Simulation summary

[r²SCAN+rVV10] hydroxylated (0001) surface of α-Al2O3 with a bridging OH density of 15.3 nm⁻², O atom (in C4H10AlO4; bonded to 2 O) of the adsorbed product of the step O-AlMe(OiPr)* + O3 → O-AlMe(OCMe2-OOOH)* (earlier: AlMe2(OiPr) monomer binds at O-H and loses Me as CH4), coverage 0.73 × 10¹⁴ cm⁻² (remark: the product may have lower forms): d_min(O–O) = 1.42 Å, longest O–O bond = 1.45 Å, vertical distance above the highest heavy atom of the adsorbate-free surface = 3.5 Å